4H-silicon carbide in #186, Clᵢ defect, 4H polytype, charge +1, no free-carrier scattering, averaged over directions / r2SCAN + T-matrix and Boltzmann transport (remark: this method missed its lab check on dopants that give free carriers; the defect's scattering is probably a little low) / n_defect for a 10% reduction in κ_L at 300 K: 4.7e+18 cm⁻³ / n_defect for a 50% reduction in κ_L at 300 K: 9.4e+19 cm⁻³